When clean TiN(100) with adsorbed OH (non-dissociative adsorption, θ = 0.86 nm⁻²) is calculated with RPBE, the shortest O(adsorbate)-Ti(surface) bond length is 1.89 Å.